Simulation summary

The reaction SiH2Cl2(g) → SiH2Cl* + Cl* (dissociative adsorption; SiH2Cl goes to the Ge atom and Cl to the Ga atom) at the two atoms of one dimer (bare Ge and bare Ga) on H/Ge(001)-(2×1), H-covered everywhere but the reaction site (surface cell area 2.56 nm²) was studied in HSE06-D3(BJ)//r²SCAN+rVV10 with a ωB97M-V cluster correction (remark: r2SCAN+rVV10 missed its lab check on barriers), where its E_a from the adsorbed state equals 0.79 eV, its transition-state energy relative to the separated reactants equals 0.13 eV and its overall activation energy, largest rise from any state to a later one equals 0.79 eV.
Within r²SCAN, N on O's site next to N on O's site in bixbyite In2O3 (Ia-3) (charge +3, C2 symmetry, atom: one of the defect's two N, with 1 N and 2 In as neighbours) is found to have an Einstein frequency along the stiffest axis (all other atoms fixed) of 1296 1/cm, a single-atom vibrational frequency along the axis of intermediate stiffness with all other atoms frozen of 337 1/cm and an Einstein-oscillator wavenumber ν̃_E for one atom vibrating along its axis of smallest force constant in an otherwise rigid lattice of 242 1/cm.
Sn on As's site in Al2SbAs (P-4m2) (an ordered alloy) was studied in r²SCAN+rVV10 with HSE06 band edges (remark: a charge may not be stable; this method missed its lab check), where its most positive thermodynamically stable charge state equals 1 e.
Within transition-state theory on HSE06-D3(BJ)//r²SCAN+rVV10, the ligand transfer F* + B(CH3)3 → CH3* + BF(CH3)2, which hands CH3 to a top Ga atom (originally bonded to 3 F and 2 O) on fluorinated β-Ga₂O₃(010), θ(F) = 11.6 nm⁻² (surface unit cell of 1.37 nm²) (remark: r2SCAN+rVV10 missed its lab check on barriers; the surface is metastable, as it has a lower form) is found to have a base-10 logarithm of the forward rate constant in s⁻¹ at 150 °C, with the adsorbed state as the initial state of 8.8, a base-10 logarithm of the forward rate constant in s⁻¹ at 250 °C, with the adsorbed state as the initial state of 9.5 and a base-10 logarithm of the forward rate constant in s⁻¹ at 350 °C, with the adsorbed state as the initial state of 10.0.
Tc on Al's site in wurtzite AlN (P63mc) (charge -1, spin 5/2, about C3v symmetry, nucleus: Al with 4 N at 1.84 to 1.90 Å, 3.15 Å from the atom with the most spin, mean of 3 alike) was studied in DD-PBE0 on HSE06 geometries, where its aluminum-27 nuclear quadrupole coupling eQV_zz/h equals -2.66 MHz and its Voronoi spin population of the atom equals 0.014 electrons.
A surface Hf atom (bonded to 6 O, and to Cl of the adsorbate; 3.0 Å below the adsorbate-free surface's top heavy atom) beside intact adsorbed AlMeCl2 on am-HfO₂ with a surface OH concentration of 6.7 per nm² (at a coverage of 0.84/nm²) was studied in r²SCAN ΔSCF on r²SCAN+rVV10 geometries (remark: its lab check passed, but had no case like this; one small patch, and a learned potential made the glass; partly dissociated, with a bond stretched by over 18%; its calibration, in a metal, may not carry over; less sure for a transition metal in a compound), where its E_B(Hf 4f7/2) (adsorbate-free surface E_vac = 0, calibrated to one experimental line) equals 21.02 eV.
Ga_Si–v_Si in 4H-silicon carbide (P6₃mc, no. 186) (both defect sites at hexagonal (h) Si positions, net magnetization 2 μB in charge state -1 and 3 μB in charge state -2) was studied in DD-r²SCAN (remark: the same atoms are lower as another defect; the spin is unsure; may be a broken-symmetry spin state; the pair isn't bound at some charges; such values missed their lab check), where its ΔE_rel at q = -1, initial geometry q = -2 equals 0.24 eV, its Huang–Rhys factor on the q = -1 potential energy surface, starting from the q = -2 structure equals 3.5, its effective vibrational energy ħΩ of the charge -1 state along the -1/-2 configuration coordinate equals 54 meV, its ΔE_rel at q = -2, initial geometry q = -1 equals 0.24 eV, its Huang–Rhys factor on the q = -2 potential energy surface, starting from the q = -1 structure equals 3.5 and its effective vibrational energy ħΩ of the charge -2 state along the -1/-2 configuration coordinate equals 53 meV.
Within HSE, the Os_Zn defect in zinc oxide (ZnO) (charge +3, spin 1/2, about Cs symmetry, nucleus: O with 1 Os at 1.79 Å and 2 Zn at 2.16 Å, 1.79 Å from the atom with the most spin) is found to have a smallest-magnitude principal value of the ¹⁷O hyperfine tensor of 11.9 MHz, a principal component of A(¹⁷O) with the second-largest magnitude of 14.6 MHz, a principal component of A(¹⁷O) with the largest absolute value of -61.1 MHz and a core contribution to the ¹⁷O Fermi contact term of 18.6 MHz.
gaseous AlMe(NHMe) (name: methyl(methylamido)aluminium) was studied in G0W0@ωB97X-D3(BJ)//ωB97X-D3(BJ) (remark: not checked against measurements), where its IE of occupied level 7, numbered from the top with degenerate levels merged equals 14.4 eV, its IE of occupied level 8, numbered from the top with degenerate levels merged equals 14.7 eV, its IE of occupied level 9, numbered from the top with degenerate levels merged equals 14.8 eV, its IE of occupied level 10, numbered from the top with degenerate levels merged equals 16.2 eV, its IE of occupied level 11, numbered from the top with degenerate levels merged equals 21.5 eV and its IE of occupied level 12, numbered from the top with degenerate levels merged equals 21.9 eV.
Within r²SCAN+rVV10 on rev-vdW-DF2 geometries, an ordered monolayer of the phosphonic acid C12H27O3P (R-PO(OH)2 → RPO3H* + ½ H2, R = dodecyl) on adsorbate-free Al(111) surface (molecular coverage 4.15 nm⁻², 2 per periodic cell) (remark: not checked against measurements; a thicker slab binds a little more weakly) is found to have a reaction energy per molecule relative to the uncoated surface and gas-phase molecules (negative = favorable) of -3.39 eV.
the reaction Hf(MeCp)2(NH2)* → Hf(MeCp)2* + NH2* on Hf/N-terminated HfN(100) was studied in r²SCAN+rVV10//rev-vdW-DF2 (remark: this method puts whole depositions too far uphill), where its reaction energy at infinite separation of the adsorbed species equals 0.41 eV.
Within DD-r²SCAN, Al_Ga–Li_Zn in IGZO (InGaZnO₄) (P2/m, no. 10) (ordered cation arrangement, net magnetization 2 μB (q = +1), 1 μB (q = 0)) (remark: the pair isn't bound at some charges; from an extrapolated curve; such barriers missed their lab check, and real ones can be far lower) is found to have a height of the crossing point above the initial-state minimum in the configuration coordinate diagram, electron capture at q = +1 of 0.61 eV, a ΔE_b for e⁻ capture (Marcus), initial charge state +1 of 0.84 eV, a hole capture barrier E_b (classical, CCD, initial charge state q = 0) of 0.01 eV and a Marcus barrier for valence-band hole capture by the 0 charge state of 0.02 eV.